Calculated properties

α-cristobalite SiO2(101) with 4.9 single silanols per nm², C atom (in C8H20HfN2; bonded to 3 H and C; one of 4 alike) of the adsorbed product of the step O-Hf(NEt2)3* + H → O-Hf(NEt2)2* + HNEt2 (earlier: Hf(NEt2)4 binds at O-H and loses NEt2 as HNEt2), coverage 0.61 per nm² by r²SCAN on r²SCAN+rVV10 geometries (remark: the product may have lower forms) => ground-state Bader charge of C 0.00 e, Bader charge on C in the core-hole state, including the charge of the hole -1.10 e, Bader electron gain ΔN of the adsorbate in response to core ionization (overestimates the transferred charge) 0.11, initial-state C 1s CLS range over like atoms (max − min) 0.46 eV